Simulation summary

- CuSn4 in P4/nbm, #125: HSEsol density of states within about 0.2 eV of the Fermi energy 0.376 states/eV per atom
- Pt4PdZn5 in P4/mmm, (110) surface, 6.0 Å film: PBEsol (remark: doubtful) density of states within about 0.2 eV of the Fermi energy 0.290 states/eV per atom
- Mg3Si2 in P43212, #96, (100) slab, 5.2 Å film: r2SCAN density of states within about 0.2 eV of the Fermi energy 0.237 states/eV per atom
- Zr4PdAu in P4/mmm, #123: HSE06 density of states within about 0.2 eV of the Fermi energy 0.455 states/eV per atom
- TaIr3 in R-3m, #166, (0001) slab, 17.8 Å film: HSE12s density of states within about 0.2 eV of the Fermi energy 0.433 states/eV per atom
- SrPt2SnAs in P21/m, #11: WC+SOC density of states within about 0.2 eV of the Fermi energy 0.467 states/eV per atom
- Pd3Au4Cu in C2/m: r2SCAN+SOC density of states within about 0.2 eV of the Fermi energy 0.370 states/eV per atom
- Pd2AuCu3 in P4/mmm, #123, (110) slab, 4.3 Å film: HSE12s density of states within about 0.2 eV of the Fermi energy 0.193 states/eV per atom
- MgLaSc2Pd4 in R-3m, #166, (11-20) slab, 6.8 Å film: PBEsol density of states within about 0.2 eV of the Fermi energy 0.685 states/eV per atom
- TiPd, film, in (010) orientation,, about 11 Å thick (on the ordered crystal's own axes), with Au for the outermost Pd: BEEF-vdW density of states within about 0.2 eV of the Fermi energy 1.401 states/eV per atom
- MnPtCuAl, film, in (110) orientation,, about 11 Å thick: BEEF-vdW density of states within about 0.2 eV of the Fermi energy 0.444 states/eV per atom, spin polarization ratio near the Fermi energy -13.87 %, highest spin magnetic moment among all atomic sites 3.876 Bohr magnetons
- FeTi2Si2 in P4/mbm, #127, (100) slab, 9.0 Å film: PBEsol density of states within about 0.2 eV of the Fermi energy 0.673 states/eV per atom, spin polarization ratio near the Fermi energy -9.31 %, highest spin magnetic moment among all atomic sites 1.106 Bohr magnetons
- FePt5 in P-62m, #189, (10-10) slab, 4.1 Å film: PBEsol density of states within about 0.2 eV of the Fermi energy 1.429 states/eV per atom, highest spin magnetic moment among all atomic sites 3.270 Bohr magnetons
- BaPdP in P63/mmc, #194, (11-20) slab, 8.3 Å film: r2SCAN+SOC density of states within about 0.2 eV of the Fermi energy 0.728 states/eV per atom
- HfNiGe in Pnma, (010) surface, 9.6 Å film: LDA density of states within about 0.2 eV of the Fermi energy 0.728 states/eV per atom
- W2Al in P-3m1, #164, (11-20) slab, 8.9 Å film: HSE06 density of states within about 0.2 eV of the Fermi energy 0.498 states/eV per atom